1. Al3ScN4 in Cm: PBEsol, with HSE06's band energies electron transport relaxation time τe 110 fs, best-axis electron mobility from a full-matrix-element calculation 780 cm²/(V s), magnitude of the Seebeck coefficient at an electron concentration of 10¹⁸ cm⁻³ in that model 310 uV/K, HSE06 electron DOS effective mass 0.32 m_0, μ(m*_DOS/m0)^(3/2) for electrons 110 cm²/(V s)